DFT results

Al(CH3CH(CH2)CH3)2(Me-amd) adsorbed on Al/Ni-terminated NiAl(110), Me-amd: N,N'-dimethylacetamidinate
functional: optB88-vdW//rev-vdW-DF2
remark: the same calculation in rev-vdW-DF2 missed its lab check
ΔE_ads (negative for stable adsorption): -1.66 eV
E_f (vs. Al(s), CH4(g), NH3(g), H2(g)): 6.44 eV